- clean monoclinic HfO$_2$(001) surface, F atom (in C5HF6O2; bonded to C; F-C 1.32 Å; one of 2 alike) of reacted hexafluoroacetylacetone (enol) (split into C5HF6O2 (on Hf and O) and H (on O)), surface coverage 0.95 nm⁻²: HSE06 ΔSCF on r²SCAN+rVV10 geometries (remark: its lab check passed, but had no case like this; the surface is metastable, as it has a lower form; other products may be lower) core-level F 1s binding energy (from the vacuum level of the adsorbate-free surface, calibrated to one measured line) 693.39 eV